Formula & Space group & Theory & Remark & Energy of mixing ΔE$_{mix}$ (reference states: La$_3$Mn$_4$Sn$_4$ and Y$_3$Mn$_4$Sn$_4$, both in space group Immm) [meV atom⁻¹] \\
\hline
orthorhombic LaY$_2$Mn$_4$Sn$_4$ & Immm & HSEsol & doubtful: it includes the strain energy of another functional's geometry & -13.61 \\